Q: What does HISS give for the point defect Vac<sub>O</sub> in ordered Hf<sub>0.5</sub>Zr<sub>0.5</sub>O<sub>2</sub> (Pc) (on the O site with 2 Hf + 2 Zr neighbours at a mean 2.19 Å, net spin 1 μB at charge +1 and 0 μB at charge 0, in a metastable form at charge +1) (remark: this method missed its lab check)?
A: The transition level above valence band (+1/0) is 4.49 eV and the transition level below conduction band (+1/0) is 2.00 eV.

Task: estimate the r²SCAN result for CoSi<sub>2</sub> (Fm-3m) (fluorite-type structure, under a constant hydrostatic pressure of 4 GPa, in tension along [111], other stresses relaxed, stress and strain counted from the hydrostatic state) (remark: the structure may change to another form before the highest stress; past the first instability in r2SCAN).
Answer: true tensile stress (at 25% tensile strain) 37.1 GPa, true tensile stress (at 27.5% tensile strain) 39.1 GPa, true tensile stress (at 30% tensile strain) 40.5 GPa, true tensile stress (at 32.5% tensile strain) 41.2 GPa, true tensile stress (at 35% tensile strain) 40.5 GPa and true tensile stress (at 37.5% tensile strain) 38.0 GPa

Q: What does HSE06-D3//r²SCAN+rVV10 give for the HCl/Si(100) adsorption system, bare p(2×2) substrate with buckled dimers (coverage 0.85 per nm², reacted: split into Cl (on Si) and H (on Si), 1 Cl-H bond opened) (remark: the same calculation in r2SCAN+rVV10 missed its lab check; other products may be lower)?
A: The reactive adsorption energy from the gas (negative if exothermic) is -2.85 eV.

Q: What does r²SCAN give for an In atom (neighbours O at 2.09, 2.10, 2.12, 2.13 and 2.13 Å; nearest metal Ga at 3.19 Å) in low-density amorphous InGaZnO<sub>4</sub> (4.75 g/cm³) (defect-free, quenched sample 3) (remark: not checked against measurements; a learned potential made the glass)?
A: The initial-state In 1s binding-energy shift (relative to its element's mean in the defect-free film) is -0.37 eV.

Task: estimate the r²SCAN+rVV10 result for a surface O atom (bonded to Si, and to Si of the adsorbate; 0.1 Å above the adsorbate-free surface's top heavy atom) beside the adsorbed product of the step O-SiH(NMe2)2* + H → O-Si(NMe2)2* + H2 (earlier: SiH(NMe2)3 binds at O-H and loses NMe2 as HNMe2) on α-cristobalite SiO<sub>2</sub>(101) with 4.9 Q³ silanols/nm² (coverage 0.61 per nm²) (remark: the product may have lower forms).
Answer: bond length O-Si 1.61 Å and bond length O-Si (to the adsorbate) 1.63 Å

Q: What does r²SCAN+rVV10 give for one H2O molecule in organosilicate glass (SiCOH) with CH3/Si = 2/3 (Si<sub>27</sub>C<sub>18</sub>O<sub>45</sub>H<sub>54</sub> model) (at one cell's bottleneck, centred 1.61 Å from the nearest atom of the undisturbed glass, closest contact H to O 2.07 Å, at the transition state) (remark: the glass is a bond-switching model; a lower path may be missing)?
A: The harmonic wavenumber of the guest with the glass held still (7th highest mode) is 170 cm-1 and the harmonic wavenumber of the guest with the glass held still (8th highest mode) is 110 cm-1.

Task: estimate the GGA-PBEsol result for La,W-codoped polar orthorhombic HfO<sub>2</sub> (Pca2₁) with 12.5% La and 6.25% W on the cation sites (stress-free, one quasi-random Hf26La4W2O64 cell, uniform polarization reversal with the polar and spacer layers swapping roles) (remark: not checked against measurements; another path to the same state is lower).
Answer: switching barrier 53.2 meV per formula unit

Q: What does BEEF-vdW + harmonic transition-state theory on rescaled rev-vdW-DF2 geometries and vibrations give for outward diffusion of H at the Ni-terminated δ-Ni2Si(100) surface (axes b < a < c, 1.9 H atoms/nm², from its most stable site up to 2.15 Å deep to that on the surface, no tunneling) (remark: not checked against measurements)?
A: The log10 of the rate constant in s⁻¹ (200 °C) is 12.2, the log10 of the rate constant in s⁻¹ (300 °C) is 12.4 and the log10 of the rate constant in s⁻¹ (400 °C) is 12.5.